Formula; Symmetry; Functional; Volume [Å³/atom]
Sc3Au5; No. 189; r2SCAN meta-GGA; 19.2
Rb2MnSnSe4; No. 70; r2SCAN+rVV10; 32.5
CdMnH2F8; No. 12; r2SCAN+U+rVV10; 11.7
Ti3V2Si3; No. 193; r2SCAN meta-GGA; 14.3
Cu3Ag2Al2; No. 12; r2SCAN meta-GGA; 13.9
Fr2PoBr6; No. 225; r2SCAN+rVV10; 37.4
Ti4Pd2Pt3; No. 12; r2SCAN meta-GGA; 15.4
Cs2AlPu3O12; No. 12; r2SCAN+U; 16.7